Simulation summary

formula & space group & functional & remark & bulk modulus [GPa] \\
\hline
As$_3$Ga$_7$InP$_5$ & Cm, #8 & PET-OMAD-S (machine-learned potential) & - & 71 \\
Ca2MgIn6 & P-3m1 & DFT-PBEsol & - & 44 \\
AsRhSe & P2$_1$3, #198 & DFT-PBEsol & - & 152 \\
Sr2NiRu3Ge4 & C222 & DFT-PBEsol & doubtful: it relaxed to a cell whose proportions differ from the given one's by over 8% & 92 \\
Bi$_2$MgSr$_2$ & Cmc2$_1$, #36 & DFT-PBEsol & - & 29 \\
W4B3 & C2/m & PET-OMat-S (machine-learned potential) & - & 315 \\
Cd$_2$STe$_3$Zn$_2$ & Cmm2, #35 & Stillinger-Weber (force field) & - & 57 \\
AgAu$_3$Sn & Cm, #8 & PET-OMat-S (machine-learned potential) & - & 95 \\
As$_4$Ga$_3$In$_3$P$_2$ & Pm, #6 & DFT-PBEsol & - & 66 \\
As$_2$CoFePd$_2$ & P$\bar{4}$m2, #115 & DFT (r2SCAN) & doubtful & 139 \\
MgScIr4Ga2 & P4/mmm & MACE-MPA-0 (machine-learned potential) & - & 206 \\
Sb$_2$Se$_3$Te$_2$ & C2/m, #12 & r2SCAN+D3(BJ) & - & 13 \\
NaO$_6$Pb$_2$Ru & P2$_1$/c, #14 & SevenNet-l3i5 (machine-learned potential) & - & 56 \\
Y4SeS7 & P1 & hybrid DFT (HSE06) & - & 74 \\
MgSiTe4Tl2 & I-42m & DFT-PBEsol & - & 27 \\
Mn4NiPd5Cu2 & I4/mmm & MACE-MPA-0 (machine-learned potential) & - & 146 \\
IrNi$_4$Sc$_5$ & P4/mmm, #123 & DFT-PBEsol & - & 130 \\
AlCsTe$_2$ & C2/c, #15 & PET-OMAD-S (machine-learned potential) & - & 11 \\
Pt5Ag6 & C2/m & EAM (force field) & - & 171 \\
C$_2$TiZr$_2$ & C2/m, #12 & DFT-PBEsol & - & 177 \\
Cl$_5$Cs$_2$Ni & I4mm, #107 & SevenNet-l3i5+D3(BJ) (machine-learned potential) & - & 12 \\
AuIn$_3$La & Fmm2, #42 & DFT (r2SCAN) & - & 72 \\
CCa$_2$GaNi$_2$ & Immm, #71 & MACE-MPA-0 (machine-learned potential) & - & 62 \\
In$_3$S$_2$Se$_2$ & C2/m, #12 & PET-OMat-S (machine-learned potential) & - & 38 \\